First-principles data

* diamond cubic elemental silicon (#227), substitutional Al dopant paired with interstitial Co, global-minimum configuration found for each charge state: DFT-r2SCAN defect relaxation volume for q = 0 6.4 Å³, rate of change of formation energy with (001) in-plane biaxial tensile strain at charge 0 -49 meV/%, minimum ∂E_form/∂ε over orientations, uniaxial tension along [110] with lateral relaxation, charge state 0 -33 meV/%, strain sensitivity of the defect formation energy under [110] uniaxial tensile stress, signed maximum over orientations (q = 0) -13 meV/%
* indium gallium zinc oxide (InGaZnO4) (#10), substitutional Re on the Ga site, ordered-cation model, ground-state structure for each q: DD-r2SCAN (remark: not checked against measurements) V_rel (q = +2, E_F = VBM) 10.7 Å³, relaxation volume of the defect with charge +2, electron chemical potential at the CBM 18.1 Å³
* 4H-carborundum, interstitial W, global-minimum configuration found for each charge state: DFT-r2SCAN (remark: not checked against measurements) defect relaxation volume for q = 0 15.3 Å³, rate of change of formation energy with (001) in-plane biaxial tensile strain at charge 0 -575 meV/%, strain derivative of the defect formation energy under uniaxial tension along [100], charge state 0 -230 meV/%
* HfSiO4 (I41/amd), vacancy of O next to a vacancy of Si, in its lowest form at each charge: DFT-r2SCAN (remark: not checked against measurements) V_rel (q = -3, E_F = VBM) 8.0 Å³, relaxation volume of the defect with charge -3, electron chemical potential at the CBM -3.9 Å³
* MgO (Fm-3m), vacancy of Mg next to a vacancy of O, in its lowest form at each charge: DFT-HSE06 (remark: not checked against measurements) V_rel (q = -1, E_F = VBM) 3.5 Å³, relaxation volume of the defect with charge -1, electron chemical potential at the CBM -6.9 Å³
* diamond-cubic germanium (#227), substitutional C dopant, global-minimum configuration found for each charge state: DD-r2SCAN defect relaxation volume for q = 0 -26.9 Å³, rate of change of formation energy with (001) in-plane biaxial tensile strain at charge 0 162 meV/%, strain derivative of the defect formation energy under uniaxial tension along [110], charge state 0 79 meV/%
* monoclinic ZrO2 (P21/c), Ca on Zr's site, in its lowest form at each charge: DFT-r2SCAN (remark: not checked against measurements) V_rel (q = -2, E_F = VBM) 9.1 Å³, relaxation volume of the defect with charge -2, electron chemical potential at the CBM 8.8 Å³, change in formation energy per unit tensile biaxial strain in the (001) plane for charge state -2 with the Fermi level at the valence band maximum -197 meV/%, strain coefficient of the formation energy for uniaxial stress along [100], tension positive, charge state q = -2, E_F = VBM -117 meV/%
* Al3Zr (I4/mmm), Co on Al's site, the 4e Al site, D023 structure: DFT-r2SCAN ΔV_rel, 200-site supercell -2.8 Å³, minimum interatomic distance between the defect atom and Al 2.81 Å, off-center displacement of the Co defect atom 0.10 Å, QTAIM charge of the Co defect atom -0.72 e, on-site magnetic moment of the Co point defect, component along the net moment of the supercell 1.77 Bohr magnetons
* m-hafnium dioxide, substitutional Si on the Hf site paired with interstitial N, global-minimum configuration found for each charge state: DFT-r2SCAN (remark: not checked against measurements) V_rel (q = +2, E_F = VBM) 5.1 Å³, relaxation volume of the defect with charge +2, electron chemical potential at the CBM 6.9 Å³
* β-gallia (#12), interstitial Pd, in the most stable geometry along its diffusion pathway: DFT-r2SCAN (remark: not checked against measurements) defect relaxation volume for q = 0 17.4 Å³
* α-gallium mononitride, substitutional F on the N site paired with substitutional P on the N site, global-minimum configuration found for each charge state: DFT-HSE06 (remark: not checked against measurements) V_rel (q = +2, E_F = VBM) 21.0 Å³, relaxation volume of the defect with charge +2, electron chemical potential at the CBM 33.2 Å³, change in formation energy per unit tensile biaxial strain in the (001) plane for charge state +2 with the Fermi level at the valence band maximum -467 meV/%, lowest slope of formation energy vs. tensile strain among defect orientations, uniaxial stress along [100], charge +2, Fermi level at the valence band maximum -164 meV/%, upper limit over orientations of the formation energy vs. tensile strain slope, uniaxial stress along [100], charge +2, Fermi energy at the valence band edge -149 meV/%
* Rh2Si (Pnma), Rh vacancy, the 4c Rh site whose nearest neighbor is Si at 2.39 Å: DFT-r2SCAN ΔV_rel, 192-site supercell -5.6 Å³, minimum distance between the vacant lattice site and Si 2.28 Å
* bixbyite indium sesquioxide, substitutional P on the In site, global-minimum configuration found for each charge state: DD-r2SCAN (remark: not checked against measurements) V_rel (q = +2, E_F = VBM) -3.0 Å³, relaxation volume of the defect with charge +2, electron chemical potential at the CBM 8.4 Å³, min. slope of formation energy vs. (001) biaxial tensile strain across orientational variants of the defect, q = +2, E_F = VBM -37 meV/%, (dE_f/dε_∥)_max over orientations, (001) biaxial strain, tension positive, q = +2, E_F = E_VBM 76 meV/%, lowest slope of formation energy vs. tensile strain among defect orientations, uniaxial stress along [110], charge +2, Fermi level at the valence band maximum -67 meV/%, upper limit over orientations of the formation energy vs. tensile strain slope, uniaxial stress along [110], charge +2, Fermi energy at the valence band edge 41 meV/%
* 3C-gallium monophosphide, substitutional O on the P site paired with substitutional Si on the Ga site, global-minimum configuration found for each charge state: DD-r2SCAN (remark: not checked against measurements) defect relaxation volume for q = 0 -16.9 Å³, minimum dE_f/dε over defect orientations for biaxial tensile strain in the (001) plane, charge state 0 17 meV/%, upper bound over defect orientations of the formation energy change per unit tensile biaxial strain in the (001) plane, defect charge 0 296 meV/%, minimum ∂E_form/∂ε over orientations, uniaxial tension along [110] with lateral relaxation, charge state 0 -13 meV/%, strain sensitivity of the defect formation energy under [110] uniaxial tensile stress, signed maximum over orientations (q = 0) 167 meV/%
* hexagonal La2O3 (P-3m1), interstitial Zr, in the lowest form on its migration path: DFT-HSE06 (remark: not checked against measurements) V_rel (q = +4, E_F = VBM) 40.2 Å³, relaxation volume of the defect with charge +4, electron chemical potential at the CBM 43.5 Å³
* wurtzite ZnO (P63mc), Cu on Zn's site next to interstitial Li, in its lowest form at each charge: DFT-HSE06 (remark: not checked against measurements) defect relaxation volume for q = 0 8.5 Å³, rate of change of formation energy with (001) in-plane biaxial tensile strain at charge 0 -48 meV/%, minimum ∂E_form/∂ε over orientations, uniaxial tension along [100] with lateral relaxation, charge state 0 -18 meV/%, strain sensitivity of the defect formation energy under [100] uniaxial tensile stress, signed maximum over orientations (q = 0) -5 meV/%